{"compound": "α-cristobalite SiO2(101) with 4.9 single silanols per nm²", "system": "band of the Si-O stretch of OH bonded to Si (mixed with the bend of OH bonded to Si; motion of the slab's own bonds; 5 modes per cell) at the reacting site before the step O-SiMe3* + MoO2Cl2 → O-MoO2Cl* + SiMe3Cl (earlier: SiMe3(NMe2) binds at O-H and loses NMe2 as HNMe2), 1.6 nm² cell", "method": "rev-vdW-DF2", "bond length averaged over the stretching bonds [Å]": 1.644}
{"compound": "Si(100)-(2×1):H,NH2 (one of each per dimer, NH2 at the same end of every dimer in a row)", "system": "band of the Hf-Cl stretch of Cl bonded to Hf (the lower in wavenumber of 2 such; one mode per cell) at the reacting site after the step N-H* + HfCl4 → N-HfCl3* + HCl, 1.2 nm² supercell", "method": "r2SCAN+rVV10", "remark": "the product may have lower forms", "bond length averaged over the stretching bonds [Å]": 2.407, "Cartesian interatomic force constant along the bond [eV/Å²]": 8.9}